Computed values

| Compound | Space group | Functional | Result |
|---|---|---|---|
| CuAlO(AsO4) | P21/c | DFT-r2SCAN | 11 component of the elastic stiffness tensor in Voigt notation 141 GPa; 12 component of the elastic stiffness tensor in Voigt notation 51.6 GPa; 13 component of the elastic stiffness tensor in Voigt notation 54.0 GPa; 22 component of the elastic stiffness tensor in Voigt notation 138 GPa; 23 component of the elastic stiffness tensor in Voigt notation 35.2 GPa; 33 component of the elastic stiffness tensor in Voigt notation 107 GPa |
| InAlSe2 (indium aluminum selenide) | I4/mcm, tetragonal | r2SCAN+rVV10 | 11 component of the elastic stiffness tensor in Voigt notation 68.0 GPa; 12 component of the elastic stiffness tensor in Voigt notation 25.0 GPa; 13 component of the elastic stiffness tensor in Voigt notation 13.9 GPa; 33 component of the elastic stiffness tensor in Voigt notation 101 GPa; 44 component of the elastic stiffness tensor in Voigt notation 28.2 GPa; 66 component of the elastic stiffness tensor in Voigt notation 19.6 GPa |
| Y6P2Te3Se | C2/m, monoclinic | r2SCAN+rVV10 | 11 component of the elastic stiffness tensor in Voigt notation 172 GPa; 12 component of the elastic stiffness tensor in Voigt notation 23.9 GPa; 13 component of the elastic stiffness tensor in Voigt notation 33.9 GPa; 22 component of the elastic stiffness tensor in Voigt notation 140 GPa; 23 component of the elastic stiffness tensor in Voigt notation 66.7 GPa; 33 component of the elastic stiffness tensor in Voigt notation 129 GPa |
| CaLa5Se8 | I-4 | r2SCAN+rVV10 | 16 component of the elastic stiffness tensor in Voigt notation 2.1 GPa |
| SrLa3Cu4O10 | Pm | DFT-r2SCAN | 11 component of the elastic stiffness tensor in Voigt notation 169 GPa; 12 component of the elastic stiffness tensor in Voigt notation 97.4 GPa; 13 component of the elastic stiffness tensor in Voigt notation 99.4 GPa; 22 component of the elastic stiffness tensor in Voigt notation 289 GPa; 23 component of the elastic stiffness tensor in Voigt notation 87.5 GPa; 33 component of the elastic stiffness tensor in Voigt notation 202 GPa |
| Sr2Ir3PdSi4 (strontium iridium palladium silicide) | P-4m2, tetragonal | DFT-r2SCAN | 11 component of the elastic stiffness tensor in Voigt notation 178 GPa; 12 component of the elastic stiffness tensor in Voigt notation 113 GPa; 13 component of the elastic stiffness tensor in Voigt notation 120 GPa; 33 component of the elastic stiffness tensor in Voigt notation 178 GPa; 44 component of the elastic stiffness tensor in Voigt notation 61.5 GPa; 66 component of the elastic stiffness tensor in Voigt notation 18.0 GPa |
| CoF3 | C2/c | r2SCAN+U | 46 component of the elastic stiffness tensor in Voigt notation -36.5 GPa |
| La-Mg-Pd-Ag compound LaMgPdAg | R3m, rhombohedral | DFT-r2SCAN | 11 component of the elastic stiffness tensor in Voigt notation 103 GPa; 12 component of the elastic stiffness tensor in Voigt notation 50.2 GPa; 13 component of the elastic stiffness tensor in Voigt notation 47.0 GPa; 33 component of the elastic stiffness tensor in Voigt notation 84.1 GPa; 44 component of the elastic stiffness tensor in Voigt notation 23.6 GPa; 14 component of the elastic stiffness tensor in Voigt notation -2.4 GPa |